hydroxylated monoclinic ZrO2(-111), with 4.5 bridging OH per nm², surface Zr atom (bonded to 6 O, and to C of the adsorbate; 1.8 Å below the adsorbate-free surface's top heavy atom) beside reacted CF2 (split into CHFO (with OH from the slab, on Zr) and F (on Zr)), coverage 0.75 per nm² / PBEsol ΔSCF on r²SCAN+rVV10 geometries (remark: its lab check passed, but had no case like this; other products may be lower; less sure for a transition metal in a compound) / core-level Zr 3d5/2 binding-energy shift (relative to the substrate's own line) -0.02 eV